Calculated properties

[r²SCAN] CuAl2 (#140), C16 structure, uniaxial tension along [100], all other stress components relaxed: min. phonon freq. (8.8% tensile strain, small-supercell q-points, excl. Γ acoustic modes, imaginary if < 0) = 2.75 THz
[r²SCAN] RuSi (#221), stretched along [100] with all other stress components relaxed to a constant 8 GPa hydrostatic pressure, stress and strain in excess of their hydrostatic values (remark: past the first instability in r2SCAN): min. phonon freq. (10% tensile strain, small-supercell q-points, excl. Γ acoustic modes, imaginary if < 0) = -2.27 THz
[r²SCAN] Mo2C (#60), ζ-Fe2N prototype, lattice axes ordered a < c < b, tensile loading along [010], transverse and shear stresses relaxed (remark: past the first instability in r2SCAN): min. phonon freq. (12.5% tensile strain, small-supercell q-points, excl. Γ acoustic modes, imaginary if < 0) = -1.02 THz, min. phonon freq. (15% tensile strain, small-supercell q-points, excl. Γ acoustic modes, imaginary if < 0) = -1.45 THz
[r²SCAN] ZnO (#186), hexagonal wurtzite, stretched by the same strain along both axes in (10-10), thickness unconstrained: min. phonon freq. (8% biaxial strain, small-supercell q-points, excl. Γ acoustic modes, imaginary if < 0) = 2.09 THz, min. phonon freq. (12% biaxial strain, small-supercell q-points, excl. Γ acoustic modes, imaginary if < 0) = 2.11 THz
[r²SCAN] AlN (#216), (111)[-1-12] shear loading, all other σ_ij = 0 (remark: past the first instability in r2SCAN): lowest phonon frequency at 21% shear strain (small-supercell wavevectors, translational modes excluded, negative if imaginary) = 5.11 THz, lowest phonon frequency at 31.5% shear strain (small-supercell wavevectors, translational modes excluded, negative if imaginary) = 2.72 THz
[r²SCAN] CoAl (#221), stretched along [100] with all other stress components relaxed to a constant 4 GPa hydrostatic pressure, stress and strain in excess of their hydrostatic values (remark: run without spin, though a magnetic state lies lower at the highest stress): min. phonon freq. (22.5% tensile strain, small-supercell q-points, excl. Γ acoustic modes, imaginary if < 0) = 1.73 THz
[r2SCAN+rVV10] WS2 (#194), 2H, uniaxial tensile stress along [2-1-10] (remark: the structure may change to another form before the highest stress): min. phonon freq. (17.8% tensile strain, small-supercell q-points, excl. Γ acoustic modes, imaginary if < 0) = 0.50 THz
[r²SCAN] TaAl3 (#139), D0₂₂ lattice compressed along [110] under uniaxial stress, transverse and shear stresses relaxed: min. phonon freq. (12% compressive strain, small-supercell q-points, excl. Γ acoustic modes, imaginary if < 0) = 2.04 THz
[r²SCAN] Ru (#225), under [221] uniaxial tensile stress (remark: past the first instability in r2SCAN): min. phonon freq. (5% tensile strain, small-supercell q-points, excl. Γ acoustic modes, imaginary if < 0) = -1.43 THz, min. phonon freq. (7.5% tensile strain, small-supercell q-points, excl. Γ acoustic modes, imaginary if < 0) = -3.04 THz, min. phonon freq. (12.5% tensile strain, small-supercell q-points, excl. Γ acoustic modes, imaginary if < 0) = -4.47 THz
[r2SCAN+rVV10] Sb2Te3 (#166), tetradymite structure, shear strain on (0001) toward [2-1-10] with the other five stress components relaxed: lowest phonon frequency at 4.4% shear strain (small-supercell wavevectors, translational modes excluded, negative if imaginary) = 1.22 THz
[r²SCAN] HfB2 (P6/mmm), AlB2-type structure, in shear on (0001) along [2-1-10], other stresses relaxed: lowest phonon frequency at 24.5% shear strain (small-supercell wavevectors, translational modes excluded, negative if imaginary) = -1.28 THz
[r²SCAN] Rh (#225), stretched along [111] with all other stress components relaxed to a constant 4 GPa hydrostatic pressure, stress and strain in excess of their hydrostatic values (remark: run without spin, though a magnetic state lies lower at the highest stress): min. phonon freq. (5% tensile strain, small-supercell q-points, excl. Γ acoustic modes, imaginary if < 0) = 2.84 THz, min. phonon freq. (7.5% tensile strain, small-supercell q-points, excl. Γ acoustic modes, imaginary if < 0) = 1.68 THz
[r²SCAN] TiO2 (P42/mnm), rutile-type structure, in shear on (010) along [001], other stresses relaxed: lowest phonon frequency at 1.4% shear strain (small-supercell wavevectors, translational modes excluded, negative if imaginary) = 1.50 THz
[r²SCAN] NiGe (#62), MnP structure with b < a < c, under uniaxial tensile stress in the [001] direction: min. phonon freq. (8.1% tensile strain, small-supercell q-points, excl. Γ acoustic modes, imaginary if < 0) = 0.51 THz